{"compound": "isolated Mn adatom on Au(111) at an A step (square microfacet)", "method": "transition-state theory on RPBE with r2SCAN+rVV10's prefactor", "remark": "the same calculation in r2SCAN+rVV10 missed its lab check on barriers; the prefactor is assumed, and may be tenfold off; only a scale, as the barrier is under 3 kT", "frequency per pathway of exchange descent at the step edge at 25 °C [s⁻¹]": 1.4e+12, "frequency per pathway of exchange descent at the step edge at 100 °C [s⁻¹]": 1.4e+12, "frequency per pathway of exchange descent at the step edge at 250 °C [s⁻¹]": 1.5e+12, "frequency per pathway of exchange descent at the step edge at 400 °C [s⁻¹]": 1.5e+12}
{"compound": "a single Nb adatom at a B step (with a triangular microfacet) of Cu(111)", "method": "transition-state theory on r2SCAN+rVV10", "remark": "this method missed its lab check on barriers; the adatom is metastable, as it's lower once it enters or rearranges the surface; functionals disagree on its spin; the prefactor is assumed, and may be tenfold off; only a scale, as the barrier is under 3 kT", "frequency per pathway of exchange descent at the step edge at 25 °C [s⁻¹]": 4.6e+11, "frequency per pathway of exchange descent at the step edge at 100 °C [s⁻¹]": 5.7e+11, "frequency per pathway of exchange descent at the step edge at 250 °C [s⁻¹]": 7.2e+11, "frequency per pathway of exchange descent at the step edge at 400 °C [s⁻¹]": 8.3e+11}